r²SCAN predicts that aluminum on the hafnium site paired with lutetium on the hafnium site in monoclinic HfO2 in No. 14 (charge -2, atom: Lu with 7 O at 2.14 to 2.41 Å, part of the defect) has a Lu Bader charge q (ground state) of 2.21 e.